Simulation summary

Crystal & Symmetry & System & Functional & Result \\
\hline
BiWO4 & P-1 & - & r²SCAN+U & formation energy per atom -1.8 eV per atom \\
monoclinic MgNiTi4N6 & P2_1/m & - & r²SCAN & B_0 229 GPa \\
rhombohedral Ag2ZnPtS4 & R-3m & - & r²SCAN+rVV10 & formation energy per atom -0.3 eV per atom \\
orthorhombic KCo2Te2 & Cmmm & double counting: fixed, kelvin: 600 & PBEsol+DMFT at 600 K with a fixed double counting, paramagnetic & DMFT mass enhancement 1/Z 3.20; Sommerfeld constant per formula unit calculated within DMFT 76.3 mJ/(mol K²); max. long-lived local moment m_z (DMFT, PM phase) 1.30 Bohr magnetons; largest single-axis instantaneous local moment from dynamical mean-field theory 1.78 Bohr magnetons \\